DFT results

At the optB88-vdW//rev-vdW-DF2 level, the reaction Mo((CH3)3CN)2Cl2* + Zn* → Mo((CH3)3CN)2Cl* + ZnCl* on Mo(110) (remark: this method puts whole depositions too far uphill) shows a reaction energy (each species adsorbed separately) of 0.50 eV. At the r2SCAN-D4//ωB97X-D3(BJ) level, the gas-phase dissociative electron attachment e⁻ + NiCpF → NiCp⁻ + F (remark: not checked against measurements; a ground state's spin is unsure) shows a thermochemical threshold energy at 0 K of 4.63 eV.